First-principles data

Q: What does PBEsol give for a neutral hydrogen interstitial defect in monoclinic Pd-Au compound PdAu in C2/m, #12 (36-atom supercell) (remark: doubtful: the average over energy may be far from the value at the Fermi level itself, and can even change the other way)?
A: The electronic density of states near the Fermi level (within about 0.4 eV) is 0.866 states/eV per atom.

Q: What does BEEF-vdW give for monoclinic Hf7ZrFe2Ni2As4 in Cm, #8?
A: The electronic density of states near the Fermi level (within about 0.4 eV) is 0.723 states/eV per atom.

Q: What does r2SCAN give for substitutional gallium on the silicon site in tetragonal CaPd2GeSi in I4mm, #107 (1 out of 5)?
A: The electronic density of states near the Fermi level (within about 0.4 eV) is 0.491 states/eV per atom.

Q: What does HSE06 give for orthorhombic titanium hafnium niobium oxide (TiHf2NbO8) in Cmm2, #35?
A: The electronic density of states near the Fermi level (within about 0.4 eV) is 0.017 states/eV per atom and the maximum atom-resolved spin moment is 0.709 μ_B.